DFT results

TASK gives LaCu2Si2 in I4/mmm (remark: not checked against measurements) a ρ₀λ product along a (constant mean free path approximation) of 16.5 ×10⁻¹⁶ Ω m², a resistivity–mean free path product for transport along c, constant-λ approximation of 13.6 ×10⁻¹⁶ Ω m² and a direction-averaged ρ₀λ product (constant mean free path approximation) of 15.4 ×10⁻¹⁶ Ω m².

r²SCAN + spin-orbit coupling predicts that TiRuP in P-62m (remark: not checked against measurements; the lattice has imaginary phonons at 295 K in one or more functionals) has a ρ₀λ product along a (constant mean free path approximation) of 28.4 ×10⁻¹⁶ Ω m², a resistivity–mean free path product for transport along c, constant-λ approximation of 8.01 ×10⁻¹⁶ Ω m² and a direction-averaged ρ₀λ product (constant mean free path approximation) of 15.4 ×10⁻¹⁶ Ω m².

r²SCAN + spin-orbit coupling gives hexagonal HfOsGe in P-62m (remark: not checked against measurements; the lattice has imaginary phonons at 295 K in one or more functionals) a ρ₀λ product along a (constant mean free path approximation) of 41.3 ×10⁻¹⁶ Ω m², a resistivity–mean free path product for transport along c, constant-λ approximation of 7.30 ×10⁻¹⁶ Ω m² and a direction-averaged ρ₀λ product (constant mean free path approximation) of 16.2 ×10⁻¹⁶ Ω m².